Calculations on MnTaO3F in Pc with r2SCAN+U yield a theoretical VBM–CBM gap of 3.12 eV.